crystal & symmetry & measured & method & result \\
\hline
MnFeGe & P-62m & - & DFT-r2SCAN & crystallographic density D_x 7.74 g/cm3; formation energy ΔE_cp relative to the most competing phases 31 meV per atom; atomization energy per atom 4.05 eV atom⁻¹; electronic density of states at the Fermi level N(E_F) 0.61 per eV per atom \\
HfTi2O6 & C2/m & - & DFT-r2SCAN & crystallographic density D_x 5.54 g/cm3; formation energy ΔE_cp relative to the most competing phases 46 meV per atom; atomization energy per atom 7.08 eV atom⁻¹ \\
HfZr3C2 & P-3m1 & - & DFT-r2SCAN & crystallographic density D_x 7.69 g/cm3; formation energy ΔE_cp relative to the most competing phases 53 meV per atom; atomization energy per atom 7.14 eV atom⁻¹; electronic density of states at the Fermi level N(E_F) 0.55 per eV per atom \\
Sm2BiSbO7 & C2221 & - & DFT-r2SCAN & crystallographic density D_x 7.79 g/cm3; formation energy ΔE_cp relative to the most competing phases 7 meV per atom \\
ScSbS3 & R-3 & - & r²SCAN+rVV10 & crystallographic density D_x 3.74 g/cm3; formation energy ΔE_cp relative to the most competing phases 94 meV per atom; atomization energy per atom 4.40 eV atom⁻¹ \\
C-type Gd2O3 & - & density = 7.407 g/cm³ (cubic D5_3) & DFT-r2SCAN & crystallographic density D_x 7.64 g/cm3; formation energy ΔE_cp relative to the most competing phases -473 meV per atom; atomization energy per atom 7.03 eV atom⁻¹ \\
Ni2Te & P-3m1 & - & DFT-r2SCAN & crystallographic density D_x 7.68 g/cm3; formation energy ΔE_cp relative to the most competing phases 8 meV per atom; atomization energy per atom 3.99 eV atom⁻¹; electronic density of states at the Fermi level N(E_F) 0.61 per eV per atom \\
MgZn3TeS3 & Cm & - & r²SCAN+rVV10 & crystallographic density D_x 4.16 g/cm3; formation energy ΔE_cp relative to the most competing phases 73 meV per atom; atomization energy per atom 3.30 eV atom⁻¹ \\
BaCd2As2 & I4/mmm & - & r²SCAN+rVV10 & crystallographic density D_x 6.52 g/cm3; formation energy ΔE_cp relative to the most competing phases 55 meV per atom; atomization energy per atom 2.95 eV atom⁻¹ \\
(H3O)8NiSn3(Cl2)Cl22·32H2O & P1 & - & r²SCAN+rVV10 & crystallographic density D_x 1.93 g/cm3; formation energy ΔE_cp relative to the most competing phases 9 meV per atom; atomization energy per atom 3.41 eV atom⁻¹ \\
NiCuGa3 & P3m1 & - & DFT-r2SCAN & crystallographic density D_x 7.79 g/cm3; formation energy ΔE_cp relative to the most competing phases 2 meV per atom; atomization energy per atom 3.68 eV atom⁻¹; electronic density of states at the Fermi level N(E_F) 0.19 per eV per atom \\
CoCuGe2 & P21 & - & DFT-r2SCAN & crystallographic density D_x 8.34 g/cm3; formation energy ΔE_cp relative to the most competing phases 247 meV per atom; atomization energy per atom 3.90 eV atom⁻¹; electronic density of states at the Fermi level N(E_F) 0.28 per eV per atom \\
Sr8Ca8Y7Ru8O45(BO3) & P1 & - & DFT-HSE06 & crystallographic density D_x 5.13 g/cm3; formation energy ΔE_cp relative to the most competing phases 35 meV per atom \\
CsSc4FeIrTe2 & P4/mmm & - & DFT-r2SCAN & crystallographic density D_x 5.59 g/cm3; formation energy ΔE_cp relative to the most competing phases 39 meV per atom; atomization energy per atom 4.62 eV atom⁻¹; electronic density of states at the Fermi level N(E_F) 0.49 per eV per atom \\
Cd4TeS3 & R3m & - & r²SCAN+rVV10 & crystallographic density D_x 5.14 g/cm3; formation energy ΔE_cp relative to the most competing phases 39 meV per atom; atomization energy per atom 2.81 eV atom⁻¹ \\
Sc10C4O7 & P-1 & - & DFT-r2SCAN & crystallographic density D_x 3.96 g/cm3; formation energy ΔE_cp relative to the most competing phases 38 meV per atom; atomization energy per atom 6.83 eV atom⁻¹ \\
Ba2Pt & Pnma & - & DFT-r2SCAN & crystallographic density D_x 5.81 g/cm3; formation energy ΔE_cp relative to the most competing phases -34 meV per atom; atomization energy per atom 3.97 eV atom⁻¹; electronic density of states at the Fermi level N(E_F) 0.41 per eV per atom \\
SrSn2As2 & R-3m & - & rev-vdW-DF2 & crystallographic density D_x 5.61 g/cm3; formation energy ΔE_cp relative to the most competing phases -56 meV per atom; electronic density of states at the Fermi level N(E_F) 0.03 per eV per atom \\
MnIn23As7TeSe24 & Cm & - & r²SCAN+rVV10 & crystallographic density D_x 5.30 g/cm3; formation energy ΔE_cp relative to the most competing phases 26 meV per atom; atomization energy per atom 3.31 eV atom⁻¹ \\
Fe4CoAs3Se & Cm & - & DFT-r2SCAN & crystallographic density D_x 6.80 g/cm3; atomization energy per atom 3.93 eV atom⁻¹; electronic density of states at the Fermi level N(E_F) 0.394 per eV per atom \\
Hf4Ru5Si & R-3m & - & DFT-r2SCAN & crystallographic density D_x 12.95 g/cm3; formation energy ΔE_cp relative to the most competing phases 32 meV per atom; atomization energy per atom 6.98 eV atom⁻¹; electronic density of states at the Fermi level N(E_F) 0.06 per eV per atom \\
Na2SiTeSe2 & Cmc21 & - & DFT-r2SCAN & crystallographic density D_x 3.21 g/cm3; formation energy ΔE_cp relative to the most competing phases 70 meV per atom; atomization energy per atom 3.21 eV atom⁻¹ \\
GaTi4Se8Cl3 & P3m1 & - & r²SCAN+rVV10 & crystallographic density D_x 4.11 g/cm3; formation energy ΔE_cp relative to the most competing phases 64 meV per atom; atomization energy per atom 4.30 eV atom⁻¹; electronic density of states at the Fermi level N(E_F) 0.11 per eV per atom \\
Fe2PdAu & P4mm & - & DFT-r2SCAN & crystallographic density D_x 12.05 g/cm3; atomization energy per atom 4.25 eV atom⁻¹; electronic density of states at the Fermi level N(E_F) 0.787 per eV per atom \\